Simulation summary

According to DD-PBE0 on HSE06 geometries, a nearest-neighbor Si<sub>Hf</sub>–N<sub>O</sub> pair in ordered Hf<sub>0.5</sub>Zr<sub>0.5</sub>O<sub>2</sub> [Pc] (polar orthorhombic phase, Hf and Zr in alternate (001) planes, charge 0, spin 1/2, on the O site with 2 Hf and 1 Zr at a mean 2.11 Å, about C1 symmetry, nucleus: O with 1 Si at 1.98 Å, 2 Zr at 2.15 to 2.31 Å and 1 Hf at 2.18 Å, 2.64 Å from the atom with the most spin) (remark: this charge is never the stable one) has a ¹⁷O isotropic hyperfine coupling constant of -8.63 MHz, an anisotropic ¹⁷O hyperfine coupling constant b (A∥ = a + 2b) of -4.12 MHz, a ¹⁷O C<sub>Q</sub> of -1.76 MHz and a net spin within the atom's Voronoi cell of 0.023 electrons.
According to PBEsol on r2SCAN geometries, an extra Nb atom in amorphous Cu50Ta50 (relaxed from the largest voids, mean over sites) (remark: not checked against measurements; a learned potential made the glass) has a dissolution energy relative to bulk Nb of 0.63 eV.
According to r2SCAN+rVV10, a surface Cl atom (bonded to Ga of the adsorbate; 0.6 Å below the adsorbate-free surface's top heavy atom) beside reacted GaEt3 (split into C4H10ClGa (with Cl from the slab, on Cl) and C2H5 (on Ge)) on Si0.5Ge0.5(100)-(2×1), with one Cl on each dimer atom (coverage 0.82 per nm²) (remark: one random arrangement of the alloy; other products may be lower) has a Cl(surface)-Ga(adsorbate) bond distance of 2.28 Å.
At the r²SCAN level, Y on Mo's site in Mo3Al [Pm-3n] shows a partial charge on yttrium from Bader analysis of 1.17 e, an atomic magnetic moment of yttrium of 0 Bohr magnetons, a trace of the relaxation volume tensor of 9.9 Å^3, a closest Y-Mo contact of 2.55 Å and a closest Y-Al contact of 2.83 Å.
According to r2SCAN molecular dynamics, a knocked-on aluminum atom in AlN [P6<sub>3</sub>mc] (wurtzite structure, bonded to 4 N, 192-atom cell at 0 K, kicked about 3° off [000-1], 69° from pointing at a bonded neighbour, on a line that passes 0.2 Å from the N atom 3.1 Å ahead, one trajectory after a recoil of 106 eV) has a displacement of the primary knock-on atom from its lattice site at 35.78 fs of 3.57 Å, a displacement of the primary knock-on atom from its lattice site at 53.38 fs of 4.21 Å, a displacement of the primary knock-on atom from its lattice site at 80.78 fs of 5.08 Å, a displacement of the primary knock-on atom from its lattice site at 120.06 fs of 5.94 Å, a displacement of the primary knock-on atom from its lattice site at 179.75 fs of 5.15 Å and a displacement of the primary knock-on atom from its lattice site at 269.83 fs of 4.55 Å.
At the HSE level, a nearest-neighbor Se<sub>As</sub>–O<sub>As</sub> pair in zinc blende GaAs [F-43m] (charge +1, spin 1/2, about Cs symmetry, nucleus: As with 4 Ga at 2.45 to 2.47 Å, 10.24 Å from the atom with the most spin) (remark: this charge is never the stable one; the isotropic part lacks core polarization; in a test radical the isotropic part was over 25% off the all-electron value) shows a principal HFCC A(⁷⁵As), smallest in magnitude of 5.60 MHz, an arsenic-75 hyperfine tensor eigenvalue with the middle absolute value of 5.67 MHz and a largest-magnitude principal value of the ⁷⁵As hyperfine tensor of 10.4 MHz.
According to r²SCAN, an As vacancy near the interface of Al<sub>0.25</sub>Ga<sub>0.75</sub>As strained in-plane to the GaAs(001) lattice (5.0 Å into the Al0.25Ga0.75As from interface 1, at a site bonded to 1 Al + 3 Ga, Fermi level at the VBM of GaAs, against grey As) (remark: one site in one model; includes a wider rearrangement of the stack; not converged with the cell's size; not checked against measurements) has a ΔH<sub>f</sub> (q = -2) of 5.12 eV.
At the r²SCAN level, platinum diffusing by the vacancy mechanism in MoC [P-6m2] (on Mo's site, paired with a vacancy of Mo) (remark: this method missed its lab check) shows an activation energy of diffusion at a fixed vacancy concentration of 2.53 eV.
At the r²SCAN level, decohesion between adjacent (311) planes in RuAl [Pm-3m] (cut between atomic planes 0.45 Å apart, with Ru outermost on one side and Al on the other) (remark: r2SCAN probably overstates the clean faces' magnetism) shows a traction at a rigid opening displacement of 0.15 Å of 18.2 GPa, a traction at a rigid opening displacement of 0.3 Å of 29.0 GPa, a traction at a rigid opening displacement of 0.45 Å of 34.6 GPa, a traction at a rigid opening displacement of 0.6 Å of 36.3 GPa, a traction at a rigid opening displacement of 0.8 Å of 34.9 GPa and a traction at a rigid opening displacement of 1.05 Å of 30.7 GPa.
According to r2SCAN+rVV10, the Pt(111)/w-AlN(0001)/Pt(111) capacitor in short circuit (8 cation planes thick, fcc Pt strained to fit the film, abrupt single-domain model, with 1/3 N removed and 1/3 O added for each outermost cation at its top interface, polarized away from the top interface) (remark: not checked against measurements; an electrode reconstructed) has an internal electric field along the film normal (positive along the polarization) of 0.7 MV/cm.
At the r2SCAN+rVV10//rev-vdW-DF2 level, the reaction Ti(N(CH3)2)2Cl2* → Ti(N(CH3)2)2Cl* + Cl* on Al-terminated γ-TiAl(110) precovered with 6.6 H per nm² (1.37 nm² cell) (remark: the same calculation in rev-vdW-DF2 missed its lab check on clean surfaces' barriers; the energy of spin polarization is rev-vdW-DF2's; the layer rearranges into a lower form than its reference; counts from the reactant's rearranged layer; the slab's lower magnetic state isn't used) shows an E<sub>TS</sub> − E<sub>IS</sub>, with the adsorbed reactant as initial state of 0.66 eV.
At the rev-vdW-DF2 level, solid Fe(C10H14O2)(CO)3 (C10H14O2 has SMILES CCCC(=O)OC1=CC=CCC1) (molecular crystal, space group P21/c, 4 formula units per primitive cell) (remark: this method missed its lab check on differences between like compounds) shows a zero-point contribution to ΔH<sub>sub</sub> of -3.7 kJ/mol.
At the r2SCAN+rVV10 level, CF<sub>3</sub> adsorbed on the hydroxylated anatase TiO<sub>2</sub> (001) surface (4.7 terminal OH nm⁻²) (coverage 0.78 per nm², intact) (remark: a self-trapped state could be lower; the gap nearly closes, so it's sensitive to the cell and method; the real surface's reconstruction is left out; at best metastable, as a reacted form is lower in r2SCAN+rVV10; a bond of the surface opens) shows an E<sub>def</sub>(surface) of 2.39 eV, an adsorbate strain energy (distortion/interaction analysis) of 0.24 eV, an interaction energy between the deformed adsorbate and the deformed surface of -4.70 eV, a non-local dispersion part of the adsorption energy of -0.16 eV, a ΔZPE_ads of 0.08 eV and an ω<sub>max</sub> of the adsorbate (harmonic) of 1291 cm-1.
At the HSE level, a nearest-neighbor N<sub>O</sub>–Ge<sub>Si</sub> pair in α-quartz SiO<sub>2</sub> (in its lowest form at each charge) (remark: the supercell may bias an open shell's anisotropy; its two charges lie on unlike sites or axes; not checked against measurements) shows a (+1/0) charge transition level above the VBM at -1.5% hydrostatic volume change of 1.173 eV, a (+1/0) charge transition level above the VBM at +1.5% hydrostatic volume change of 1.171 eV, a (+1/0) charge transition level above the VBM at -2% biaxial strain in the (001) plane of 1.201 eV, a (+1/0) charge transition level above the VBM at +2% biaxial strain in the (001) plane of 1.140 eV, an ε(+1/0) − E<sub>VBM</sub> for the lowest-energy orientation under [100] uniaxial stress at -1% strain of 1.182 eV and an ε(+1/0) − E<sub>VBM</sub> for the lowest-energy orientation under [100] uniaxial stress at +1% strain of 1.161 eV.
According to r²SCAN, a nearest-neighbor V<sub>Ga</sub>–Hf<sub>In</sub> pair in InGaZnO<sub>4</sub> [P2/m] (with its cations ordered, on the In site with 6 O neighbours at a mean 2.19 Å, net spin 0 μB at charge +2 and 1 μB at charge +1, in a metastable form at charge +2 and +1) (remark: the same atoms are lower as another defect; the spin is unsure; may be a broken-symmetry spin state; such values missed their lab check) has a ΔE<sub>rel</sub> at q = +2, initial geometry q = +1 of 0.44 eV, a Huang–Rhys factor in charge state +2, starting from the geometry of charge state +1 of 10, an accepting-mode phonon energy ħΩ for charge state +2, along the +2/+1 configuration coordinate of 28 meV, a ΔE<sub>rel</sub> at q = +1, initial geometry q = +2 of 0.46 eV, a Huang–Rhys factor in charge state +1, starting from the geometry of charge state +2 of 11 and an accepting-mode phonon energy ħΩ for charge state +1, along the +2/+1 configuration coordinate of 28 meV.
At the r2SCAN-D4/SMD//B3LYP-D4 level, the SnF<sub>3</sub>-NHSn(OH)<sub>3</sub> + H<sub>3</sub>PO<sub>4</sub> reaction in water (Sn–N cleavage, cluster model of an oxidized Sn nitride surface) (3 further explicit waters, etchant at 1 mol/L, a path on which the metal first binds the new group) (remark: this method missed its lab check; includes the metal's uptake of water; the metal may hold too few waters; forms with a further bridge, which can be much lower, were left out) shows a G(reactant complex) − G(separated reactants) at 25 °C of -187.5 kJ/mol, a Gibbs free energy of the first transition state (Sn-O bond formation) relative to the separated reactants at 25 °C of -159.0 kJ/mol, a relative Gibbs energy ΔG of the intermediate (bond uncleaved, incoming non-water group bound to the metal, 25 °C, separated reactants as zero) of -203.6 kJ/mol, a free energy of the second transition state (Sn–N bond breaking) relative to the isolated reactants at 25 °C of -111.2 kJ/mol and a ΔG<sub>PC</sub> relative to isolated reactants (T = 25 °C) of -222.7 kJ/mol.
According to transition-state theory on HSE06-D3(BJ)//r2SCAN+rVV10 with a ωB97M-V cluster correction, the reaction N-H* + InEt3 → N-InEt2* + C2H6 (first ligand exchange) on β-Si3N4(0001) with 6.0 NH2 and 6.0 NH per nm² (1.50 nm² cell) (remark: r2SCAN+rVV10 missed its lab check on barriers) has a log10 k for the surface reaction of the adsorbed reactant (k in s⁻¹, 100 °C) of -5.8, a log10 k for the surface reaction of the adsorbed reactant (k in s⁻¹, 200 °C) of -1.8, a log10 k for the surface reaction of the adsorbed reactant (k in s⁻¹, 300 °C) of 0.8 and a log10 k for the surface reaction of the adsorbed reactant (k in s⁻¹, 400 °C) of 2.6.
At the r²SCAN level, a nearest-neighbor N<sub>i</sub>–P<sub>N</sub> pair in alpha-GaN (charge 0, Cs symmetry, local vibrational mode: the 3rd highest of 4, shared by the defect's N and P, in a phonon gap) (remark: its lab check passed, but had no case like this) shows a ν<sub>harm</sub>(¹⁵N) − ν<sub>harm</sub>(¹⁴N) for isotopic substitution of the defect N of -5.9 cm-1.
According to PBEsol on r2SCAN geometries, P on Cu's site in amorphous Cu50Zr50 (mean over sites) (remark: the same calculation in r2SCAN missed its lab check; a learned potential made the glass; only 1 site gave a value; sites were chosen for an easy hop of the host's atom) has a difference in vacancy-mediated diffusion activation energy from Cu self-diffusion, taken as barrier difference less vacancy binding energy of 0.20 eV.
At the ωB97M-V/SMD//B3LYP-D4 level, the aqueous cleavage of the B-O bond of B(OH)2-OSi(OH)3 (a cluster model of borosilicate glass) by water (4 further explicit waters, in pure water, associative path) (remark: this method missed its lab check) shows a gas-phase electronic energy component of the Gibbs free energy of activation at 25 °C of -5.4 kJ/mol, a continuum solvation contribution to the Gibbs energy of activation at 25 °C of 0.0 kJ/mol, a ΔZPVE term in ΔG‡ (25 °C) of 2.8 kJ/mol, a ΔH<sub>therm</sub> contribution to ΔG‡(25 °C) of -6.4 kJ/mol and a −TΔS‡ at 25 °C of 64.9 kJ/mol.
At the dielectric-dependent range-separated hybrid r2SCAN level, complex of Te_S and an adjacent in-plane V_S in a free-standing 2H-phase WS<sub>2</sub> monolayer (remark: such values missed their lab check) shows an acceptor ionization energy (1-/0) of 2.26 eV, a (1-/0) defect level below the bottom of the conduction band of 0.67 eV and a CTL (0/-1) w.r.t. vacuum of -4.17 eV.
According to r²SCAN, cubic rocksalt (B1) AlN with indium and gadolinium substituting 12.5% and 12.5% of the cations, respectively (stress-free, one quasi-random Al36In6Gd6N48 cell) (remark: not checked against measurements) has a lattice constant a of 4.309 Å.
According to binary-encounter-Bethe (BEB) theory on G0W0 levels//ωB97X-D3(BJ), gaseous InH2(AsH3) (name: (arsine)dihydridoindium) (remark: not checked against measurements) has a Maxwellian EII rate coefficient at kT_e = 2 eV of 1.1e-15 m³/s, a Maxwellian EII rate coefficient at kT_e = 3 eV of 5.4e-15 m³/s, a Maxwellian EII rate coefficient at kT_e = 5 eV of 2.5e-14 m³/s and a Maxwellian EII rate coefficient at kT_e = 10 eV of 1e-13 m³/s.
At the LC-ωPBE-D3(BJ)/SMD//B3LYP-D4 level, aqueous-phase Si–N bond cleavage by H2O, aided by F⁻, in the SiN_x model cluster SiF<sub>3</sub>-N(SiH<sub>3</sub>)<sub>2</sub> (3 further explicit waters, etchant at 1 mol/L, associative path) (remark: this method missed its lab check; the change with temperature is unreliable; another of the molecules may react from a side branch more easily; ωB97M-V's Si-N barriers are far below those from measured etch rates) shows a log10 k (Eyring, per bond, k in s⁻¹, 80 °C, 1 M etchant) of 3.3.